DFT results

3R-tungsten diselenide by rVV10 -> G$_H$ 32.49 GPa, Hill-averaged Young's modulus 80.49 GPa, elastic stiffness c11 176.2 GPa, elastic stiffness c12 38.47 GPa, elastic stiffness c13 16.68 GPa; vs measured: WSe2 (P63/mmc): Young's modulus = 258.6 GPa (monolayer)
Ni$_2$Na (space group #227) by PET-OMat-S (machine-learned potential) -> G$_H$ 49.59 GPa, Hill-averaged Young's modulus 124.4 GPa, elastic stiffness c11 144.0 GPa, elastic stiffness c12 54.73 GPa, elastic stiffness c44 53.20 GPa, VRH Poisson's ratio 0.255
InScO3 (space group R32) by MACE-MPA-0+D3(BJ) (machine-learned potential) -> G$_H$ 69.86 GPa, Hill-averaged Young's modulus 183.8 GPa, elastic stiffness c11 278.0 GPa, elastic stiffness c12 140.1 GPa, elastic stiffness c13 111.2 GPa, elastic stiffness c33 229.7 GPa
TaNa$_2$SbO$_6$ (space group #148) by SevenNet-l3i5 (machine-learned potential) -> G$_H$ 74.73 GPa, Hill-averaged Young's modulus 190.6 GPa, elastic stiffness c11 264.1 GPa, elastic stiffness c12 78.16 GPa, elastic stiffness c13 87.08 GPa, elastic stiffness c33 239.3 GPa
MgCd3Zn4O8 (space group P3m1) by MACE-MPA-0 (machine-learned potential) -> G$_H$ 28.91 GPa, Hill-averaged Young's modulus 79.39 GPa, elastic stiffness c11 140.7 GPa, elastic stiffness c12 80.60 GPa, elastic stiffness c13 79.43 GPa, elastic stiffness c33 182.3 GPa
zinc-blende scandium mononitride (space group #216) by optB86b-vdW -> G$_H$ 43.40 GPa, Hill-averaged Young's modulus 118.5 GPa, elastic stiffness c11 175.0 GPa, elastic stiffness c12 131.8 GPa, elastic stiffness c44 68.95 GPa
SnLaLi$_2$ (space group #225) by MACE-MPA-0 (machine-learned potential) -> G$_H$ 36.60 GPa, Hill-averaged Young's modulus 89.04 GPa, elastic stiffness c11 109.2 GPa, elastic stiffness c12 23.81 GPa, elastic stiffness c44 33.01 GPa, VRH Poisson's ratio 0.216
HfTiNb2O8 (space group C222) by MACE-MPA-0 (machine-learned potential) -> G$_H$ 33.09 GPa, Hill-averaged Young's modulus 91.79 GPa
boron arsenide (space group #194) by rev-vdW-DF2 (remark: doubtful) -> G$_H$ 39.72 GPa, Hill-averaged Young's modulus 97.70 GPa, elastic stiffness c11 336.3 GPa, elastic stiffness c12 96.22 GPa, elastic stiffness c13 -0.31 GPa, elastic stiffness c33 24.34 GPa; vs measured: BAs (cubic, F-43m): Young's modulus = 388 GPa (single crystal); BAs (zincblende, F-43m): shear modulus = 128 GPa (single crystal, averaged)
Sn$_2$PbBaO$_6$ (space group #123) by MACE-MPA-0 (machine-learned potential) -> G$_H$ 79.00 GPa, Hill-averaged Young's modulus 198.8 GPa, elastic stiffness c11 241.8 GPa, elastic stiffness c12 85.86 GPa, elastic stiffness c13 82.46 GPa, elastic stiffness c33 248.2 GPa
GeZrO$_3$ (space group #221) by GGA-PBEsol -> G$_H$ 70.14 GPa, Hill-averaged Young's modulus 185.1 GPa, elastic stiffness c11 342.5 GPa, elastic stiffness c12 85.51 GPa, elastic stiffness c44 45.63 GPa
Mg$_4$GeSiO$_8$ (space group #12) by GGA-PBE -> G$_H$ 80.84 GPa, Hill-averaged Young's modulus 206.3 GPa, VRH Poisson's ratio 0.276, longitudinal sound velocity v$_l$ (polycrystalline) 8.347 km/s, polycrystalline shear wave velocity 4.641 km/s
BeZn3S4 (space group P3m1) by PET-OMAD-S (machine-learned potential) -> G$_H$ 37.02 GPa, Hill-averaged Young's modulus 96.09 GPa, elastic stiffness c11 127.6 GPa, elastic stiffness c12 56.77 GPa, elastic stiffness c13 46.05 GPa, elastic stiffness c33 161.3 GPa
fluorite-type cobalt disilicide by GFN1-xTB (tight binding) -> G$_H$ 42.35 GPa, Hill-averaged Young's modulus 117.5 GPa, elastic stiffness c11 215.4 GPa, elastic stiffness c12 152.9 GPa, elastic stiffness c44 51.91 GPa; vs measured: Young's modulus = 160 GPa, C11 = 225 GPa (single crystal, 298 K, ultrasonic), C12 = 138 GPa (single crystal, 298 K, ultrasonic), C44 = 84 GPa (single crystal, 298 K, ultrasonic)
AuCd (space group Pm-3m), on the lattice of AuZn by PET-OMat-S (machine-learned potential) -> G$_H$ 36.02 GPa, Hill-averaged Young's modulus 102.9 GPa, elastic stiffness c11 242.4 GPa, elastic stiffness c12 234.9 GPa, elastic stiffness c44 102.7 GPa, VRH Poisson's ratio 0.428; vs measured: unstrained AuCd (bcc, Pm-3m): C11 = 90.3 GPa (single crystal, ordered); unstrained AuCd (bcc, ordered, Pm-3m): C12 = 82.9 GPa (single crystal), C44 = 43.9 GPa (single crystal)
Fe$_2$TaSc (space group #225) by GGA-PBEsol -> G$_H$ 89.78 GPa, Hill-averaged Young's modulus 233.9 GPa, elastic stiffness c11 374.1 GPa, elastic stiffness c12 109.8 GPa, elastic stiffness c44 69.00 GPa, VRH Poisson's ratio 0.303
SnGeSeTe (space group #160) by DFT-LDA -> G$_H$ 30.56 GPa, Hill-averaged Young's modulus 74.98 GPa, elastic stiffness c11 102.7 GPa, elastic stiffness c12 23.30 GPa, elastic stiffness c13 29.62 GPa
B2 nickel titanium by MACE-MPA-0 (machine-learned potential) -> G$_H$ 21.32 GPa, Hill-averaged Young's modulus 60.85 GPa, elastic stiffness c11 146.7 GPa, elastic stiffness c12 134.7 GPa, elastic stiffness c44 46.24 GPa; vs measured: Young's modulus = 83 GPa (austenite, approximate), C11 = 180 GPa (B2), C12 = 150 GPa (B2), C44 = 40 GPa (B2); TiNi (phase not stated): shear modulus = 27 GPa (parent (austenite) phase)
Ga$_2$NP (space group #156) by MACE-MPA-0 (machine-learned potential) -> G$_H$ 36.18 GPa, Hill-averaged Young's modulus 92.08 GPa, elastic stiffness c11 115.4 GPa, elastic stiffness c12 40.08 GPa, elastic stiffness c13 40.28 GPa, elastic stiffness c33 136.8 GPa
La2WS6 (space group R-3) by optB88-vdW -> G$_H$ 25.32 GPa, Hill-averaged Young's modulus 66.72 GPa, elastic stiffness c11 90.57 GPa, elastic stiffness c12 44.35 GPa, elastic stiffness c13 46.57 GPa, elastic stiffness c33 92.84 GPa
aluminium phosphide (space group #186), with the lattice vectors of AlAs by CHGNet 0.3.0 (machine-learned potential) -> G$_H$ 15.87 GPa, Hill-averaged Young's modulus 37.35 GPa, elastic stiffness c11 48.84 GPa, elastic stiffness c12 14.86 GPa, elastic stiffness c13 6.73 GPa, elastic stiffness c33 28.00 GPa
LiAlTaP3 (space group Ama2) by PET-MAD-S 1.6 (machine-learned potential) -> G$_H$ 21.31 GPa, Hill-averaged Young's modulus 57.10 GPa
NbSe2F (space group P212121) by SevenNet-l3i5 (machine-learned potential) -> G$_H$ 6.09 GPa, Hill-averaged Young's modulus 14.78 GPa, E − E(Amm2) -83.68 meV atom⁻¹, VRH Poisson's ratio 0.213, longitudinal sound velocity v$_l$ (polycrystalline) 2.025 km/s, polycrystalline shear wave velocity 1.223 km/s
AlScLa$_2$O$_6$ (space group #123) by GGA-PBEsol (remark: doubtful) -> G$_H$ 96.64 GPa, Hill-averaged Young's modulus 247.3 GPa, elastic stiffness c44 68.51 GPa
Ru$_3$Te$_5$Se (space group #8) by PET-OMat-S (machine-learned potential) -> G$_H$ 45.38 GPa, Hill-averaged Young's modulus 116.7 GPa, VRH Poisson's ratio 0.286, longitudinal sound velocity v$_l$ (polycrystalline) 4.339 km/s, polycrystalline shear wave velocity 2.374 km/s, Debye temperature from elastic wave velocities 275.6 K
Ga$_5$NP$_3$As (space group #8) by GFN1-xTB (tight binding) -> G$_H$ 37.95 GPa, Hill-averaged Young's modulus 96.09 GPa
ZnCo$_6$GeC$_2$ (space group #123) by MACE-MPA-0 (machine-learned potential) -> G$_H$ 81.41 GPa, Hill-averaged Young's modulus 216.2 GPa, elastic stiffness c11 388.1 GPa, elastic stiffness c12 120.2 GPa, elastic stiffness c13 128.0 GPa, elastic stiffness c33 358.8 GPa
cubic perovskite CaNbO3 (space group Pm-3m) by MACE-MPA-0 (machine-learned potential) -> G$_H$ 65.92 GPa, Hill-averaged Young's modulus 177.4 GPa, elastic stiffness c11 376.2 GPa, elastic stiffness c12 99.12 GPa, elastic stiffness c44 38.05 GPa, VRH Poisson's ratio 0.346
LaScIn$_2$O$_6$ (space group #187) by GGA-PBE -> G$_H$ 26.84 GPa, Hill-averaged Young's modulus 74.94 GPa, elastic stiffness c11 177.6 GPa, elastic stiffness c12 152.3 GPa, elastic stiffness c13 66.97 GPa
zinc-blende CdSe (space group F-43m) by DFT-LDA -> G$_H$ 16.34 GPa, Hill-averaged Young's modulus 44.81 GPa, elastic stiffness c11 70.45 GPa, elastic stiffness c12 51.98 GPa, elastic stiffness c44 23.93 GPa; vs measured: CdSe (F-43m): Young's modulus = 53 GPa (film, on GaSb (211)B substrate, nanoindentation); CdSe (P63mc): shear modulus = 15.3 GPa
zinc-blende mercuric telluride by PW91 -> G$_H$ 11.94 GPa, Hill-averaged Young's modulus 32.76 GPa, elastic stiffness c44 17.88 GPa, polycrystalline shear wave velocity 1.266 km/s, Debye temperature from elastic wave velocities 128.0 K; vs measured: shear modulus = 14.6 GPa (290 K, Hill average from single-crystal stiffnesses), Young's modulus = 39.4 GPa (290 K, Hill average from single-crystal stiffnesses), C44 = 21.1 GPa (zinc blende, 300 K), Debye temperature = 147.5 K
B$_2$NP (space group #160) by PET-MAD-S 1.6 (machine-learned potential) -> G$_H$ 162.0 GPa, Hill-averaged Young's modulus 391.6 GPa, elastic stiffness c11 381.9 GPa, elastic stiffness c12 130.8 GPa, elastic stiffness c13 99.09 GPa, elastic stiffness c33 628.4 GPa